DFT results

Calculations on a Sb-on-Sn substitution (Sb_Sn) in AgCdCuSe₄Sn (space group I4̄) with r2SCAN+rVV10 with HSE06 band edges yield a (+/0) charge transition level above the VBM of 0.45 eV and a (+/0) charge transition level below the CBM of 0.16 eV. Calculations on a Co-on-La substitution (Co_La) in hexagonal lanthana (space group P3̄m1) with DFT-HSE06 yield a (2-/3-) charge transition level above the VBM of 4.71 eV and a (2-/3-) charge transition level below the CBM of 0.57 eV. With r2SCAN with HSE06 band edges, we obtain for a Ga interstitial (Gaᵢ) in SrGa₂O₄ (strontium gallate) (space group P2₁/c) (remark: further charges may be stable) a zero-phonon line (ZPL) for hole capture at q = +1 of 2.45 eV, a reorganization energy for hole capture by the q = +1 defect of 1.39 eV, a mean energy of the phonons coupled to hole capture by a centre of charge +1 of 48 meV, a classical nonradiative hole-trapping barrier (defect charge +1 before capture) of 0.20 eV, a free-to-bound emission peak (radiative hole capture, initial q = +1) of 1.06 eV and a FWHM at room temperature of the luminescence from hole capture by a centre of charge +1 of 0.71 eV. Calculations on F migration by the vacancy mechanism in GeO2 (α-quartz, on O's site, paired with a vacancy of O, charge +3) with RPA+ on HSE06's orbitals (remark: The guest and the vacancy have formal charges of one sign, so they may repel, and be kept together only by the definition; In r2SCAN a form with the empty site further from the guest, or the host further rearranged, lies up to 0.2 eV below the lowest compact form; this method missed its lab check) yield a migration energy barrier in the [0 0 1] direction of 2.42 eV.